Formula, Case, Method, Remark, Result
amorphous phase of In-Ga-Zn-O with 1:3:2 cation stoichiometry, "Ga atom (bonded to 4 O; 3.73 Å from the defect) at an O vacancy (charge 0; the missing O was bonded to 2 Ga and 1 Zn; nearest metals Ga at 1.5 Å, Ga at 1.5 Å, Zn at 2.0 Å, Ga at 2.9 Å and Zn at 3.5 Å)", HSE06 on r2SCAN geometries, such values missed their lab check; a learned potential made the glass, nuclear quadrupole coupling constant C_Q of ⁷¹Ga 8.3 MHz
BH3* → BH2* + H* on Mo(321) precovered with 10.8 F/nm², A = 1.11 nm², harmonic transition-state theory on RPBE//rev-vdW-DF2, "the layer rearranges into a higher form than its reference, and a lower one may exist", "log10(k1/s⁻¹), forward step, T = 200 °C 11.1; log10(k1/s⁻¹), forward step, T = 300 °C 11.4; log10(k1/s⁻¹), forward step, T = 400 °C 11.7"